Calculated properties

Task: estimate the rev-vdW-DF2 result for CoSBr (Pmmn, orthorhombic).
Answer: theoretical density 4.861 g/cm³, ⟨d_NN⟩ 2.287 angstrom, a 3.388 angstrom, lattice parameter b 4.395 angstrom, c lattice constant 7.842 angstrom and average of the 6 shortest interatomic distances from the Co site 2.298 angstrom

Task: estimate the PBE result for AuNbSr2O6 (Fm-3m, cubic).
Answer: theoretical density 6.620 g/cm³, ⟨d_NN⟩ 2.181 angstrom, a 8.257 angstrom and average of the 6 shortest interatomic distances from the Au site 2.156 angstrom